Simulation summary

Calculations on Ca2CrN3 [#2] with PBEsol yield an elastic Debye temperature of 538.5 K.

With SevenNet-0 (machine-learned potential), we obtain for VNi [#51] an elastic Debye temperature of 333.3 K.

Calculations on ordered In0.6Al0.4As0.6Sb0.4 [#44] with PET-OMat-S (machine-learned potential) yield an elastic Debye temperature of 245.1 K.

With PBEsol, we obtain for ordered Cd0.5Mg0.5Se0.5Te0.5 [#160] an elastic Debye temperature of 184.6 K.